Simulation summary

La-Zn-In-Ga compound La$_2$Zn$_2$InGa (P3m1) by r2SCAN meta-GGA => single-crystal elastic constant C11 122 GPa, single-crystal elastic constant C12 45.5 GPa, single-crystal elastic constant C13 39.6 GPa, single-crystal elastic constant C33 80.4 GPa, single-crystal elastic constant C44 54.7 GPa, single-crystal elastic constant C14 3.6 GPa
Li2ZrSe3 (C2/m) by r2SCAN meta-GGA => single-crystal elastic constant C46 -1.1 GPa
indium(III) arsenate (InAsO$_4$) (Cmcm) by r2SCAN meta-GGA => single-crystal elastic constant C44 58.7 GPa, single-crystal elastic constant C55 57.9 GPa, single-crystal elastic constant C66 32.8 GPa
barium palladium germanide (BaPdGe$_2$) (R-3m) by r2SCAN meta-GGA => single-crystal elastic constant C11 117 GPa, single-crystal elastic constant C12 63.8 GPa, single-crystal elastic constant C13 40.8 GPa, single-crystal elastic constant C33 91.4 GPa, single-crystal elastic constant C44 37.2 GPa, single-crystal elastic constant C14 25.0 GPa
hilgardite-type Pb$_2$B$_5$O$_9$Br by r2SCAN meta-GGA => single-crystal elastic constant C44 60.2 GPa, single-crystal elastic constant C55 51.8 GPa, single-crystal elastic constant C66 19.2 GPa
C$_{18}$H$_{30}$CdN$_4$O$_6$S$_2$ (P-1) by r2SCAN+rVV10 => single-crystal elastic constant C24 4.5 GPa, single-crystal elastic constant C25 2.3 GPa, single-crystal elastic constant C26 -7.2 GPa, single-crystal elastic constant C34 2.0 GPa, single-crystal elastic constant C35 -0.3 GPa, single-crystal elastic constant C36 -1.6 GPa
indium hafnium iodide (In$_2$HfI$_6$) (R-3) by r2SCAN+rVV10 => single-crystal elastic constant C15 1.9 GPa
double perovskite Gd$_2$ZnTiO$_6$ by r2SCAN meta-GGA => single-crystal elastic constant C46 3.9 GPa
Ca-In-Sn compound Ca$_2$In$_3$Sn$_4$ (C2/m) by r2SCAN meta-GGA => single-crystal elastic constant C46 -6.5 GPa
LiZnAsO$_4$ (R3) by r2SCAN meta-GGA => single-crystal elastic constant C15 -0.6 GPa
tungsten difluoride dioxide (WO$_2$F$_2$) (Pmc2$_1$) by r2SCAN+rVV10 (remark: elastically unstable) => single-crystal elastic constant C44 31.6 GPa, single-crystal elastic constant C55 -1.2 GPa, single-crystal elastic constant C66 -1.2 GPa
Hf-Ni-Al compound HfNiAl (P-62m) by r2SCAN meta-GGA => single-crystal elastic constant C11 263 GPa, single-crystal elastic constant C12 80.6 GPa, single-crystal elastic constant C13 132 GPa, single-crystal elastic constant C33 203 GPa, single-crystal elastic constant C44 122 GPa
CuTi$_3$V$_2$(PO$_4$)$_6$ (P1) by r2SCAN+U => single-crystal elastic constant C24 -18.3 GPa, single-crystal elastic constant C25 3.3 GPa, single-crystal elastic constant C26 -12.0 GPa, single-crystal elastic constant C34 2.9 GPa, single-crystal elastic constant C35 -12.2 GPa, single-crystal elastic constant C36 -2.3 GPa
C$_{17}$H$_{13}$CuN$_3$O$_6$ (C2) by r2SCAN+rVV10 => single-crystal elastic constant C44 7.5 GPa, single-crystal elastic constant C55 7.8 GPa, single-crystal elastic constant C66 8.6 GPa, single-crystal elastic constant C15 6.0 GPa, single-crystal elastic constant C25 2.2 GPa, single-crystal elastic constant C35 2.1 GPa
Mn-Pd-Pt compound Mn$_2$Pd$_4$Pt$_3$ (C2/m) by r2SCAN meta-GGA => single-crystal elastic constant C44 88.2 GPa, single-crystal elastic constant C55 57.6 GPa, single-crystal elastic constant C66 99.2 GPa, single-crystal elastic constant C15 25.2 GPa, single-crystal elastic constant C25 -3.4 GPa, single-crystal elastic constant C35 -29.7 GPa
Ni(O$_2$)F (C222$_1$) by r2SCAN+U => single-crystal elastic constant C44 71.9 GPa, single-crystal elastic constant C55 57.7 GPa, single-crystal elastic constant C66 10.9 GPa
Ba-Ir-Zn-Sn compound Ba$_2$Ir$_2$ZnSn$_3$ (Cm) by r2SCAN meta-GGA => single-crystal elastic constant C44 51.8 GPa, single-crystal elastic constant C55 23.9 GPa, single-crystal elastic constant C66 17.3 GPa, single-crystal elastic constant C15 5.4 GPa, single-crystal elastic constant C25 -2.1 GPa, single-crystal elastic constant C35 -2.3 GPa
cobalt silicide (Co$_5$Si) (Cmmm) by r2SCAN meta-GGA => single-crystal elastic constant C44 57.3 GPa, single-crystal elastic constant C55 158 GPa, single-crystal elastic constant C66 156 GPa
potassium indium chloride (K$_4$InCl$_5$) (C2/m) by r2SCAN+rVV10 => single-crystal elastic constant C44 7.8 GPa, single-crystal elastic constant C55 12.6 GPa, single-crystal elastic constant C66 18.8 GPa, single-crystal elastic constant C15 -3.3 GPa, single-crystal elastic constant C25 -6.8 GPa, single-crystal elastic constant C35 9.7 GPa
barium copper selenide (BaCu$_3$Se$_3$) (Pm-3n) by r2SCAN meta-GGA => single-crystal elastic constant C11 78.8 GPa, single-crystal elastic constant C12 59.0 GPa, single-crystal elastic constant C44 5.7 GPa
α-SnF2 (C2/c) by r2SCAN meta-GGA => single-crystal elastic constant C11 28.3 GPa, single-crystal elastic constant C12 12.7 GPa, single-crystal elastic constant C13 15.7 GPa, single-crystal elastic constant C22 21.0 GPa, single-crystal elastic constant C23 11.0 GPa, single-crystal elastic constant C33 43.0 GPa
BaAl$_2$(P$_2$O$_7$)$_2$ (P-1) by r2SCAN meta-GGA => single-crystal elastic constant C11 171 GPa, single-crystal elastic constant C12 49.0 GPa, single-crystal elastic constant C13 21.0 GPa, single-crystal elastic constant C22 184 GPa, single-crystal elastic constant C23 20.9 GPa, single-crystal elastic constant C33 122 GPa
GaPSe$_2$S$_2$ (C2) by r2SCAN+rVV10 => single-crystal elastic constant C46 -1.5 GPa
SrPd2P2 (I4/mmm) by r2SCAN meta-GGA => single-crystal elastic constant C11 173 GPa, single-crystal elastic constant C12 69.3 GPa, single-crystal elastic constant C13 84.3 GPa, single-crystal elastic constant C33 195 GPa, single-crystal elastic constant C44 65.4 GPa, single-crystal elastic constant C66 39.8 GPa